Calculated properties

Formula, Symmetry, System, Method, Remark, Result, experiment
GaIn₂BiSe₆, R3, +3.6% shear deformation between [112̄0] and [0001], PBE, -, conduction-band effective mass 0.24 m₀, -
Co₃TaTi₂Ge₃, Amm2, -, PET-OMat-S (machine-learned potential), -, formation energy from the elements -0.52 eV/atom, -
Fe2Si, P63/mmc, on the lattice of Fe2Ge, LDA, -, average DOS within approximately ±0.2 eV of the Fermi level 0.984 states/eV per atom; DOS spin polarization near EF -39.97 %; maximum local spin moment 2.431 μB, -
Ga₄S₃Te₃, Immm, -, r2SCAN, -, average DOS within approximately ±0.2 eV of the Fermi level 0.391 states/eV per atom, -
cubic boron arsenide, F4̄3m, -, PBE0, -, theoretical Eg^dir 4.829 eV, "smallest direct gap 4.12 eV (298 K, ellipsometry)"
Ag2Li3F5, I4/mmm, at 1.5 GPa, LDA, doubtful, average DOS within approximately ±0.2 eV of the Fermi level 0.212 states/eV per atom, -
V₅Ta₂TiC₄, P3m1, ε_biax = -1.5% in the (0001) plane, PBE, -, average DOS within approximately ±0.4 eV of the Fermi level 0.610 states/eV per atom; strain-induced change in total energy 8.296 meV/atom; mean in-plane stress (negative in compression) -7.896 GPa, -
Pt₆FeMn, P4/mmm, -, PBE, -, magnetization M 1.07 μ_B/atom, -
GeInSbS₄, I4̄m2, -, SevenNet-l3i5 (machine-learned potential), -, V/N 23.1 Å³ per atom, -
TiZr₂Pb₃O₉, Pm, -, PBE, -, hole effective mass (harmonic mean over directions) 0.543 m₀, -
WTiO₅, Pmc2₁, -, PET-OMat-S (machine-learned potential), -, bulk modulus K 20 GPa, -
MnCrKO₄, Pnma, -, PBE+U, -, a-axis lattice constant 9.331 Å; lattice parameter b 2.970 Å; c 12.16 Å, -
Al₂Nb₅C₃, R3̄m, -, SevenNet-l3i5 (machine-learned potential), without LO-TO splitting, ω_max(Γ) 600 1/cm, -
InGa7Se4S4, Cm, -1% uniaxial strain along [010], HSE06@PBE, -, theoretical band gap Eg 1.93 eV, -
CuIn2Al3O8, Cm, -, BLYP, doubtful: it includes the strain energy of another functional's geometry, formation energy from the elements -2.28 eV/atom, -
Mg₃SiGe₂N₆, C2/m, -, revTPSS, -, theoretical band gap Eg 3.05 eV, -
beta-tin nitride, -, -, MACE-MPA-0 (machine-learned potential), -, GH 36.57 GPa; Hill-averaged Young's modulus 100.2 GPa; elastic stiffness constant C11 178.0 GPa; elastic stiffness constant C12 103.3 GPa; elastic stiffness constant C13 93.03 GPa; elastic stiffness constant C33 223.5 GPa, "Sn3N4 (γ, spinel, Fd-3m): shear modulus 64 GPa (nanoindentation)"
WHfO₄, Pmn2₁, ε_biax = -1.2% in the (001) plane, WC, -, V/N 11.7 Å³ per atom, -
WTiK₂O₆, P4/mmm, -, LDA, -, average DOS within approximately ±0.2 eV of the Fermi level 0.082 states/eV per atom, -
GaIn₅SbAs₅, Cm, -, PBEsol, -, calculated density 5.577 g/cm3; average nearest-neighbor distance 2.593 Å; a-axis lattice constant 16.00 Å; lattice parameter b 4.296 Å; c 10.27 Å; β (conventional cell) 105.9 deg, -
GaIn₂N₂Sb, Imm2, -, r2SCAN, without LO-TO splitting, ω_max(Γ) 540 1/cm, -
NbTaLi₂O₆, R3, -, MACE-MPA-0 (machine-learned potential), -, V/N 11.0 Å³ per atom, -
WGe₂ (tungsten digermanide), I4/mmm, "+1% biaxial strain in (100), no Poisson relaxation", PBEsol, -, average DOS within approximately ±0.2 eV of the Fermi level 0.300 states/eV per atom; average Fermi velocity 4.685 10⁵ m/s; strain-induced change in total energy 3.930 meV/atom; mean in-plane stress (negative in compression) 4.345 GPa, -
Cr3Si-type Nb₃Sb, -, -, PBE, doubtful, average DOS within approximately ±0.2 eV of the Fermi level 0.489 states/eV per atom, -